formula  case  method  remark  Bader charge of the reacting C atom at the transition state [e]
bare Ru(0001) surface  reaction Ru(tmm)(CO)3 → Ru(tmm)(CO)2* + CO* (Ru(tmm)(CO)3 = tricarbonyl(trimethylenemethane)ruthenium) at a full inhibitor layer of thiophene (bound by thiophene → C4H4S*; 2.5 per nm²), A = 1.57 nm² per cell  r²SCAN+rVV10  an unconfirmed saddle  0.59